DFT results

[r2SCAN+rVV10] a free-standing (100) film of 6 cation layers cut from polar orthorhombic (Pca21) HfO2, polar axis c, 1×2 cell, bare, doped with 1 Nb for Hf and 1 N for O per 51 Å² cell, dopants in the second cation layer (remark: not checked against measurements; the doped film is only metastable): site-averaged niobium effective coordination number = 5.2, mean Nb bond distance = 1.993 Å, average Bader charge of Nb = 2.73 e, average number of cations coordinated to N = 4, mean N bond distance = 2.170 Å, average Bader charge of N = -1.57 e